Computed values

- CuCdGaS₃ in Cm, (001) plane strained biaxially by -3%: r2SCAN lowest ω_opt(Γ) (< 0 if imaginary) 53.72 cm^-1
- magnesium zirconium trioxide (MgZrO₃) in R3c: PBEsol calculated bandgap energy 4.7 eV
- Ti₂NiSi in P4/mmm: PBEsol density of states within about 0.2 eV of the Fermi energy 1.074 states/eV per atom, Fermi-surface average of vF 2.802 10⁵ m/s, G_Hill 40.77 GPa, Hill-averaged Young's modulus 113.0 GPa, elastic stiffness constant C11 189.8 GPa, elastic stiffness constant C12 140.1 GPa
- SrCaPtAg in C2: r2SCAN mean atomic volume 26 Å³ per atom
- NbOIBr₂ in C2: r2SCAN direction-averaged hole mass mh (harmonic mean) 1.714 m₀
- Hf2CuIn in P4/mmm: LDA density of states within about 0.2 eV of the Fermi energy 0.666 states/eV per atom, Fermi-surface average of vF 3.393 10⁵ m/s
- aluminum monophosphide (AlP) in P4₂/mnm, (100) plane strained biaxially by +3%: evGW@r2SCAN calculated bandgap energy 2.5 eV; vs expt.: unstrained AlP (F-43m): band gap = 2.45 eV (300 K, indirect)
- Zr₂HfN₃ in Immm: vdW-DF-C09 heat of formation -2.3 eV atom⁻¹
- Y₂Ir₂Cu in Immm, uniaxial [010] strain of -4.5%: MACE-MPA-0 (machine-learned potential) lowest ω_opt(Γ) (< 0 if imaginary) 79.83 cm^-1
- Y₃TaS₇ in Cmcm: rVV10 calculated Eg (direct) 0.876 eV
- VS in Cm, on the lattice of NbS: PBEsol+DMFT maximum PM-phase persistent d-shell moment 1.535 μ_B, maximum short-time (τ = 0) d-shell moment 2.388 μ_B, quasiparticle mass enhancement 2.911
- Ni4CuAgAl6 in C2/m: MACE-MPA-0 (machine-learned potential) (remark: without LO-TO splitting) highest optical phonon frequency at Γ 372 cm^-1
- LiScTe₂ in P3̄m1: PBEsol θD^el 261.0 K
- Ba₂SrCl₆ in P6̄2m, strained +1.5% in shear between [11̄00] and [0001]: EV93 calculated bandgap energy 5.1 eV
- ScAlN₂ in P4/nmm, under 3 GPa: PBEsol lowest ω_opt(Γ) (< 0 if imaginary) 184.0 cm^-1
- NaAuBaTe₂ in P2/c: PET-OMat-S (machine-learned potential) θD^el 118.3 K
- BaInBi in P3m1: PBEsol heat of formation -0.6 eV atom⁻¹
- lithium selenoindate (LiInSe₂) in I4̄2d, lattice parameters set to LiGaSe₂ values: r2SCAN calculated bandgap energy 2.3 eV; vs expt.: unstrained LiInSe2 (orthorhombic, Pna21): band gap = 2.86 eV (direct)
- NbW in Fd-3m: PBEsol mean atomic volume 16 Å³ per atom
- CsRbAg2Se2 in P4mm: DD-RSH-CAM calculated Eg (direct) 2.110 eV
- Cd₇S₂Se₃Te₂ in R3m: r2SCAN mean atomic volume 30 Å³ per atom
- CoGa₂Al₆ in P6̄2m: r2SCAN heat of formation -0.1 eV atom⁻¹
- TiSeHI in Cm: PET-OMAD-S+D3(BJ) (machine-learned potential) mean atomic volume 17 Å³ per atom
- Sr2BiSbO6 in R-3: BEEF-vdW mean atomic volume 15 Å³ per atom
- CuSbTe in Pnma: BLYP calculated bandgap energy 0.0 eV
- Ag4Sn2Se3STe2 in P1: r2SCAN volumetric mass density 5.671 g/cc, mean nearest-neighbour distance 2.563 Å, lattice constant a 7.240 Å, lattice parameter b 7.411 Å, unit cell dimension c 7.431 Å, mean interatomic distance between selenium and its 4 nearest neighbouring atoms 2.625 Å
- TiAu2Zn in P4/mmm: OFR2 calculated bandgap energy 0.0 eV
- Cu₂CaSnSSe₃ in Cm: r2SCAN mean distance between the calcium site and the 4 closest atoms 2.811 Å
- Cu2ZnIn2Se5 in Cm: r2SCAN (remark: without LO-TO splitting) highest optical phonon frequency at Γ 232 cm^-1
- Sc3Hf2ZrP6 in C2/m: PBEsol polycrystalline longitudinal sound velocity 6.191 km/s, polycrystalline shear wave velocity 3.604 km/s, θD^el 456.3 K
- Ga₄AsSb₃ in P3m1: PBEsol lowest ω_opt(Γ) (< 0 if imaginary) 36.12 cm^-1
- NbPt2 in Immm, +1.5% shear strain between [100] and [001]: PBEsol lowest ω_opt(Γ) (< 0 if imaginary) 107.3 cm^-1